Simulation summary

| Formula | Symmetry | Functional | Result |
|---|---|---|---|
| Na3La2NdTe6 | C2/m | r2SCAN+rVV10 shifted to the HSE06 gap | long-wavelength refractive index 2.60; electronic dielectric constant 6.76; RI at 589 nm 2.95; static electronic birefringence 0.146; birefringence value (Δn) at λ = 589 nm 0.238; absorption threshold for vertical transitions at α = 1 μm⁻¹ 2.73 eV |
| C20H14CdO10 | P-1 | r2SCAN+rVV10 shifted to the HSE06 gap | long-wavelength refractive index 1.86; electronic dielectric constant 3.47; RI at 589 nm 1.95; static electronic birefringence 0.593; birefringence value (Δn) at λ = 589 nm 0.737; Abbe number 11 |
| C2H5N4O3PZn | P21/c | r2SCAN+rVV10 shifted to the HSE06 gap | long-wavelength refractive index 1.66; electronic dielectric constant 2.75; RI at 589 nm 1.68; static electronic birefringence 0.192; birefringence value (Δn) at λ = 589 nm 0.209; Abbe number 40 |
| Rb3TlPa2Se6 | C2/m | r2SCAN+rVV10 shifted to the HSE06 gap | long-wavelength refractive index 2.23; electronic dielectric constant 4.98; RI at 589 nm 2.38; static electronic birefringence 0.199; birefringence value (Δn) at λ = 589 nm 0.292; absorption threshold for vertical transitions at α = 1 μm⁻¹ 2.23 eV |